Simulation summary

MACE-MPA-0 (machine-learned potential) gives the Ag<sub>Sr</sub><sup>0</sup> defect in SrAg<sub>2</sub>Ge<sub>2</sub> in #139 (25 atoms per supercell, pure elements as reference) a formation energy of 3.19 eV.
r2SCAN predicts that the Va<sub>Zr</sub><sup>0</sup> defect in ordered Zr<sub>0.25</sub>Ti<sub>0.75</sub>O<sub>2</sub> in #8 (48 atoms per supercell, pure elements as reference) (remark: doubtful: it includes the strain energy of another functional's geometry) has a formation energy of 15.00 eV.
MACE-MPA-0 (machine-learned potential) gives the Va<sub>Se</sub><sup>0</sup> defect (site 4 of 6) in ordered Cd<sub>0.5</sub>Hg<sub>0.5</sub>Se in #1 (24 atoms per supercell, pure elements as reference) a formation energy of 1.40 eV.
AM05 gives the Va<sub>Te</sub><sup>0</sup> defect (site 4 of 4) in a sheet of ordered BiSbSe<sub>0.5</sub>S<sub>0.5</sub>Te<sub>2</sub> (20 atoms per supercell, pure elements as reference) (remark: doubtful: it includes the strain energy of another functional's geometry) a formation energy of 1.34 eV.
r2SCAN+rVV10 gives the In<sub>Al</sub><sup>0</sup> defect (site 2 of 2) in ordered In<sub>0.25</sub>Al<sub>0.75</sub>P in #121 (32 atoms per supercell, pure elements as reference) a formation energy of 0.94 eV.
PBE predicts that the Cu<sub>i</sub><sup>0</sup> defect in Li<sub>16</sub>TaNbP<sub>8</sub>O in #146 (27 atoms per supercell, pure elements as reference) (remark: doubtful: it includes the strain energy of another functional's geometry) has a formation energy of 1.11 eV.
PBEsol gives a neutral Te vacancy in rock-salt PbTe in Fm-3m (32-atom cell, Pb-rich) a formation energy of 1.38 eV.
r2SCAN gives the Va<sub>Mn</sub><sup>0</sup> defect in HgMnO<sub>3</sub> in #221 (40 atoms per supercell, pure elements as reference) a formation energy of 9.27 eV.
PBE+D3(BJ) predicts that a neutral Se-on-S antisite in CdZnSSe in P3m1 (36-atom cell, from the pure elements) (remark: doubtful: it includes the strain energy of another functional's geometry) has a formation energy of 0.21 eV.
PBEsol predicts that the Te<sub>i</sub><sup>0</sup> defect in TeSe<sub>5</sub> in #1 (30-atom cell, Te-rich growth conditions) has a formation energy of 2.00 eV.
PBEsol gives the Va<sub>Sb</sub><sup>0</sup> defect (site 2 of 5) in ordered In<sub>0.8</sub>Ga<sub>0.2</sub>Sb in #160 (30 atoms per supercell, pure elements as reference) a formation energy of 2.25 eV.
PBE+D3(BJ) gives the Va<sub>Mo</sub><sup>0</sup> defect in TaMoS<sub>3</sub>Se in #156 (24 atoms per supercell, pure elements as reference) a formation energy of 6.73 eV.
PBEsol predicts that the Va<sub>O</sub><sup>0</sup> defect (site 2 of 2) in Ba<sub>2</sub>ZrSnO<sub>6</sub> in #87 (30 atoms per supercell, pure elements as reference) has a formation energy of 4.56 eV.
LDA gives the Va<sub>Te</sub><sup>0</sup> defect (site 1 of 2) in ordered In<sub>0.75</sub>Ga<sub>0.25</sub>Te<sub>0.5</sub>Se<sub>0.5</sub> in #156 (32 atoms per supercell, pure elements as reference) (remark: doubtful: it includes the strain energy of another functional's geometry) a formation energy of 1.89 eV.
PBE+D3(BJ) gives a neutral Si-on-In antisite in In2Si2O7 in C2/m (33-atom cell, from the pure elements) (remark: doubtful: it includes the strain energy of another functional's geometry) a formation energy of 0.17 eV.
r2SCAN predicts that a neutral N interstitial in BC2N in P2221 (under -0.8% of biaxial strain in the (010) plane, 64-atom cell, from the pure elements) has a formation energy of 8.15 eV.
MACE-MPA-0+D3(BJ) (machine-learned potential) gives a neutral As vacancy in Mg2AsI in P3m1 (36-atom cell, from the pure elements) a formation energy of 3.07 eV.
MACE-MPA-0 (machine-learned potential) gives the H<sub>i</sub><sup>0</sup> defect in θ-TaN in #187 (36-atom cell, N-rich growth conditions) a formation energy of 0.48 eV.
PBEsol predicts that the Se<sub>Ga</sub><sup>0</sup> defect in a sheet of GaSe (36-atom cell, Se-rich growth conditions) has a formation energy of 1.85 eV.
PBE gives the Va<sub>Ga</sub><sup>0</sup> defect in ordered Ga<sub>0.5</sub>Al<sub>0.5</sub>As<sub>0.5</sub>Sb<sub>0.5</sub> in #160 (28 atoms per supercell, pure elements as reference) a formation energy of 1.97 eV.
LDA predicts that the Va<sub>Zn</sub><sup>0</sup> defect (site 4 of 6) in Zn<sub>6</sub>SSe<sub>5</sub> in #1 (24 atoms per supercell, pure elements as reference) (remark: doubtful: it includes the strain energy of another functional's geometry) has a formation energy of 3.43 eV.
PBE predicts that the Va<sub>Al</sub><sup>0</sup> defect (next to 1 As and 3 P) in ordered AlP<sub>0.8</sub>As<sub>0.2</sub> in #8 (30 atoms per supercell, pure elements as reference) (remark: doubtful: it includes the strain energy of another functional's geometry) has a formation energy of 4.82 eV.
PET-OMAD-S (machine-learned potential) gives the Va<sub>Si</sub><sup>0</sup> defect (site 5 of 9) in ordered Ge<sub>0.1</sub>Si<sub>0.9</sub> in #8 (30-atom cell, Si-rich growth conditions) a formation energy of 3.05 eV.
MACE-MPA-0+D3(BJ) (machine-learned potential) gives the Va<sub>N</sub><sup>0</sup> defect in ordered Al<sub>0.75</sub>In<sub>0.25</sub>N in #215 (32 atoms per supercell, pure elements as reference) a formation energy of 3.56 eV.
PET-OMat-S (machine-learned potential) predicts that the Va<sub>Ga</sub><sup>0</sup> defect (site 4 of 5) in Ga<sub>5</sub>Al<sub>2</sub>As<sub>7</sub> in #8 (42 atoms per supercell, pure elements as reference) has a formation energy of 3.07 eV.
SevenNet-l3i5 (machine-learned potential) gives the Va<sub>V</sub><sup>0</sup> defect in full-Heusler VFe<sub>2</sub>Sn (32 atoms per supercell, pure elements as reference) (remark: not the ground state) a formation energy of 1.26 eV.
PBEsol gives the F<sub>i</sub><sup>0</sup> defect in PbFCl in #59 (biaxially strained by -2% in the (100) plane, supercell of 24 atoms, pure-element chemical potentials) a formation energy of 0.19 eV.
PBE+D3(BJ) gives the Va<sub>Se</sub><sup>0</sup> defect (site 9 of 10) in Hf<sub>2</sub>Ta<sub>2</sub>TiSe<sub>10</sub> in #156 (45 atoms per supercell, pure elements as reference) a formation energy of 2.75 eV.
PBE gives the Va<sub>Co</sub><sup>0</sup> defect in CoF<sub>2</sub> in #136 (24-atom cell, Co-rich growth conditions) (remark: doubtful: it includes the strain energy of another functional's geometry) a formation energy of 1.46 eV.
PBE gives a neutral O vacancy in HfO2 in P42/nmc (24-atom cell, Hf-rich) a formation energy of 0.89 eV.
PET-OMat-S (machine-learned potential) gives the Va<sub>S</sub><sup>0</sup> defect (next to 2 Sn and 1 Zr) in a sheet of ZrSn<sub>2</sub>S<sub>6</sub> (27 atoms per supercell, pure elements as reference) a formation energy of 1.40 eV.
PBE gives the Va<sub>Hf</sub><sup>0</sup> defect in ordered Hf<sub>0.5</sub>Zr<sub>0.5</sub>O<sub>2</sub> in #115 (24 atoms per supercell, pure elements as reference) (remark: doubtful: it includes the strain energy of another functional's geometry) a formation energy of 16.17 eV.